| crystal | system | method | height difference Δz between the highest and lowest atoms [Å] | ⟨dNN⟩ (dopant site, 6-fold coordination) [Å] | relative change in area per atom [%] |
|---|---|---|---|---|---|
| SiBiTe3 | tin substituting for bismuth in a sheet, 25% Sn-doped | r2SCAN | 4.000 | 3.112 | -1.056 |